Within PBEsol on r2SCAN geometries, Ta_i in V2AlC (vanadium aluminum carbide) [#194] (remark: not checked against measurements; it pushes an atom of V off its site) is found to have a solution energy (against bulk Ta) of 4.25 eV.
Within RPBE on r2SCAN geometries, an added Li atom in a-Mo2C (seeded in the largest open-volume sites and relaxed, site-averaged) (remark: not checked against measurements; a learned potential made the glass) is found to have a solution energy (against bulk Li) of 0.62 eV.
La_Ni in Ni2Al3 intermetallic [#164] was studied in PBEsol on r2SCAN geometries (remark: not checked against measurements), where its solution energy (against bulk La and bulk Ni) equals 2.97 eV.
Within RPBE on r2SCAN geometries, Re_Ru in RuTi intermetallic [#221] (rich limits from the elemental reference phases or the onset of spontaneous vacancy formation, neglecting secondary compound phases) (remark: not checked against measurements) is found to have a solution energy (Ru-rich, Re from bulk Re) of 0.48 eV and a solution energy (Ti-rich, Re from bulk Re) of -1.00 eV.